Calculated properties

compound, symmetry, method, remark, mixing enthalpy with respect to I4/mmm Ti₂Cu and I4/mmm Ti₂Cd [meV per atom]
Cu₃CdTi₈, "C2/m, #12", optB88-vdW, doubtful: it includes the strain energy of another functional's geometry, 40.99